Simulation summary

Within HISS, Te_Si (site 2 of 3) in HP2-SiS₂ (sublattice concentration 1/12) is found to have a calculated largest spacing between adjacent energy levels near the Fermi level of 2.465 eV and a calculated energy separation between the highest filled and lowest empty states of 2.465 eV.
Within PET-OMat-S+D3(BJ) (machine-learned potential), tetragonal MgCuAgTiS₄ (I-4) is found to have a GH of 13.69 GPa, an isotropic Young's modulus in the Voigt–Reuss–Hill (VRH) scheme of 38.63 GPa, an elastic constant C11 of 86.15 GPa, an elastic constant C12 of 65.05 GPa, an elastic constant C13 of 66.83 GPa and an elastic constant C33 of 82.12 GPa.
Within PET-OMat-S (machine-learned potential), orthorhombic Ti₂Cu₃Al(010) (Cmmm) (film 19.0 angstroms in thickness) is found to have a surface formation energy of 1.8 J/m^2.
Within r2SCAN+rVV10, the (11-20) surface of CrRu3 (P-6m2) (4.0 Å film) is found to have a surface formation energy of 3.4 J/m^2.
RuNiGe4 (Fmmm) was studied in HSE06, where its density of electronic states g(E) within roughly 0.4 eV on either side of the Fermi level equals 0.320 states/eV per atom.
Within PBEsol, In3P2As (P63mc) is found to have a calculated largest spacing between adjacent energy levels near the Fermi level of 0.201 eV and a calculated energy separation between the highest filled and lowest empty states of 0.201 eV.
Eu_Ba in orthorhombic KBa₄Bi₃O (Fmmm) (sublattice concentration 1/16) was studied in HSE06, where its calculated energy separation between the highest filled and lowest empty states equals 1.304 eV, its total spin magnetic moment of the cell equals 7 Bohr magnetons and its highest spin moment of any atom equals 6.819 Bohr magnetons.
Cu substituting for Fe in Li2FeSiO4 (Pmn21) (1 in 4) was studied in HSE06, where its calculated energy separation between the highest filled and lowest empty states equals 0.588 eV, its total spin magnetic moment of the cell equals 13 Bohr magnetons and its highest spin moment of any atom equals 4.040 Bohr magnetons.
Within r2SCAN+rVV10, neutral S_Sn (site 2 of 2) in trigonal Hf₃Sn₂S₃Se₇ (P3m1) (45-atom host supercell, chemical potentials taken from the elemental phases) is found to have an E_form of 2.4 eV.
Sn substituting for Ge in Ba2GeSe4 (P21/m) (1 in 4) was studied in PBEsol, where its calculated largest spacing between adjacent energy levels near the Fermi level equals 1.234 eV and its calculated energy separation between the highest filled and lowest empty states equals 1.234 eV.
orthorhombic Mg₆Ga₅Al (Immm) was studied in MACE-MPA-0 (machine-learned potential), where its K0 equals 44 GPa.
Within PBEsol, rhombohedral BaSrRhGe(11-20) (R3m) (film 8.6 angstroms in thickness) is found to have an electron work function of 2.8 eV.
trigonal ZrNb₂WN₄(11-20) (P3m1) (film 7.4 angstroms in thickness) was studied in PBEsol, where its density of electronic states g(E) within roughly 0.2 eV on either side of the Fermi level equals 0.500 states/eV per atom.
monoclinic RbAgS₃ (C2/c) was studied in rMS-RPBEl, where its calculated E_gap equals 1.9 eV.
Neutral Ir_V in tetragonal TaVMn₂Ir₂Al₂ (P-4m2) (32-atom host supercell, chemical potentials taken from the elemental phases) was studied in vdW-DF-cx (remark: doubtful: it includes the strain energy of another functional's geometry), where its E_form equals 1.6 eV.
Within r2SCAN, hexagonal MnFe₃(0001) (P6₃/mmc) (film 3.9 angstroms in thickness) is found to have a net magnetization of 3.2 μB per atom.
tetragonal BaTiNiAs₂(100) (I-4m2) (film 10.0 angstroms in thickness) was studied in r2SCAN, where its surface formation energy equals 1.2 J/m^2.
hexagonal Sr₂Mg₆Zn₃ (P-62m) was studied in r2SCAN+D3(BJ)-ATM (remark: doubtful: it includes the strain energy of another functional's geometry), where its ΔHf equals -0.1 eV/atom.
tetragonal Cu₄Ni (I4/m) was studied in PET-OMat-S (machine-learned potential), where its GH equals 58.10 GPa, its isotropic Young's modulus in the Voigt–Reuss–Hill (VRH) scheme equals 155.1 GPa, its elastic constant C11 equals 219.3 GPa, its elastic constant C12 equals 115.5 GPa, its elastic constant C13 equals 134.8 GPa and its elastic constant C33 equals 199.1 GPa.
Within HISS+SOC, cubic TiIrCuAl(110) (F-43m) (film 6.4 angstroms in thickness) is found to have an electron work function of 4.4 eV.
Neutral Laᵢ in tetragonal Ba₃LaAg₄ (P4/mmm) (32-atom host supercell, chemical potentials taken from the elemental phases) was studied in HSE06 (remark: doubtful: it includes the strain energy of another functional's geometry), where its E_form equals 2.3 eV.
tetragonal TaNiAl₂(110) (P4/mmm) (film 6.0 angstroms in thickness) was studied in HSE06, where its electron work function equals 4.6 eV.
Within r2SCAN, As_Bi in hexagonal Ca₅Bi₃ (P6₃/mcm) (sublattice concentration 1/12) is found to have an energy of substitution of -0.5 eV.
Within rVV10, SrI2 (R-3m) is found to have a harmonic average of the effective mass of holes over crystal directions of 0.638 mₑ.
Zn_Fe in tetragonal MnFeSi₂ (P4/mmm) (sublattice concentration 1/8) was studied in HSE06, where its energy of substitution equals 0.2 eV.
Within PBEsol, orthorhombic Zr₂IrPtSi₂ (Pmn2₁) is found to have a density of electronic states g(E) within roughly 0.4 eV on either side of the Fermi level of 0.485 states/eV per atom.
Within PBEsol, neutral Cu_Ge in monoclinic Cu₅Ge (C2/m) (supercell size: 36 atoms) is found to have a density of electronic states g(E) within roughly 0.4 eV on either side of the Fermi level of 0.313 states/eV per atom.
orthorhombic Zn₂MnPN₄ (Fmm2) was studied in r2SCAN, where its highest spin moment of any atom equals 3.469 Bohr magnetons.
V2Ti2O7 (P-1) was studied in HSE06 (remark: doubtful: the cells may be in different spin or electronic states, so their differences needn't come from the stated change), where its highest spin moment of any atom equals 1.571 Bohr magnetons.
orthorhombic Ag₂GeO₃(100) (Cmc2₁) (film 9.7 angstroms in thickness) was studied in r2SCAN, where its mean NN distance equals 1.897 Å, its film thickness measured between the outermost atomic centers equals 7.917 Å and its shortest interatomic distance equals 1.737 Å.
Neutral Fᵢ in rhombohedral MgTe (R-3m) (Mg-rich environment, 28 atoms per supercell) was studied in rVV10, where its E_form equals -3.2 eV.
Within PET-OMat-S (machine-learned potential), tetragonal Pd₃Ni (I4/mmm) is found to have a lowest ω_opt(Γ) (< 0 if imaginary) of 123.5 cm⁻¹.